Task: estimate the ωB97X-D3(BJ) result for gaseous SiH2(NHtBu)⁻ (singlet, anion of: (tert-butylamido)dihydridosilicon).
Answer: shortest centre–ligand Si–H bond distance 1.542 Å, longest Si(center)–H(ligand) distance 1.556 Å, Si-N internuclear distance 1.821 Å, θ(H–Si–H) 93 degrees, smallest ∠(H–Si–N) 100 degrees and largest H–Si–N bond angle 102 degrees

Q: What does r2SCAN+rVV10 give for a surface O atom (bonded to Si, and to Sn of the adsorbate; 0.4 Å below the adsorbate-free surface's top heavy atom; one of 3 alike) beside the adsorbed product of the step O-H* + (O)2Sn(NMe2)2* → (O)3Sn(NMe2)* + HNMe2 (earlier: Sn(NMe2)4 binds at O-H and loses NMe2 as HNMe2, then the grafted group loses NMe2 as HNMe2 to another O-H) on non-crystalline SiO2 carrying 4.1 OH per nm² of surface (θ = 0.69 nm⁻²) (remark: one small patch, and a learned potential made the glass; the surface is metastable, as it has a lower form; the product may have lower forms)?
A: The bond distance R(O–Si) is 1.62 Å and the bond length between surface O and adsorbate Sn is 1.98 Å.

Task: estimate the RPBE at r2SCAN's lattice result for a nitrogen-on-oxygen substitution complexed with a zinc-on-gallium antisite in InGaZnO4 (indium gallium zinc oxide) (P2/m, monoclinic) (Ga and Zn ordered in rows, charge +3, C1 symmetry, local vibrational mode: the 2nd highest of 3, an asymmetric O-N-O stretch) (remark: its lab check passed, but had no case like this).
Answer: vibrational frequency in the harmonic approximation 892 cm^-1

Q: What does PBE0-D3(BJ) give for gaseous MgHCl?
A: The coordination bond length Mg-H, central atom to ligand is 1.685 Å, the coordination bond length Mg-Cl, central atom to ligand is 2.187 Å, the partial charge on the central Mg from IAO population analysis is 1.39 e and the Bader charge of the central Mg atom is 1.60 e.

Q: What does DD-RSH-CAM give for gold in an interstitial position in alpha-trisilicon tetranitride (P31c, trigonal) (remark: a lower state may be missing; spin-orbit coupling matters here, and is left out; less sure for a partly filled d or f shell; this method missed its lab check)?
A: The (1+/0) donor level above the valence band is 4.46 eV, the (1+/0) donor level below the conduction band is 2.79 eV, the (0/1-) acceptor level above the valence band is 4.77 eV and the (0/1-) acceptor level below the conduction band is 2.48 eV.

Task: estimate the PBE0-D3(BJ)/SMD//B3LYP-D4 result for Ge-N scission by HF2⁻ at an oxidized Ge nitride surface (aqueous, cluster model Ge(OH)3-NHGe(OH)3) (3 additional explicit waters, etchant concentration 1 mol/L, associative mechanism, alternative to the lowest-energy path located) (remark: this method missed its lab check).
Answer: activation free energy at 25 °C (largest rise from the reactants or any earlier minimum) 27.4 kJ/mol

Q: What does rev-vdW-DF2 give for the reaction CH3N* → CH2N* + H* on Mo/Si-terminated tetragonal MoSi2(110) (remark: not checked against measurements)?
A: The energy of reaction with all species adsorbed separately is 0.33 eV.

Q: What does transition-state theory on optB88-vdW//r2SCAN+rVV10 give for the reaction Si-H* + MoO2Cl2 → Si-(MoO2Cl2·H)* on (0001) face of 4H-SiC with a single hydrogen atom on every outermost silicon (at a gas pressure of 10 Pa, in a 0.98 nm² simulation cell) (remark: r2SCAN+rVV10 missed its lab check on sticking probabilities; on the hexagonally stacked one of this polytype's two terraces; the product can fall back, so it assumes a further step that takes 1 s)?
A: The log10 of net reaction events per site per second at 150 °C, disregarding competing reactions is -10.6, the log10 of net reaction events per site per second at 250 °C, disregarding competing reactions is -8.7, the log10 of net reaction events per site per second at 350 °C, disregarding competing reactions is -8.1 and the log10 of net reaction events per site per second at 450 °C, disregarding competing reactions is -8.7.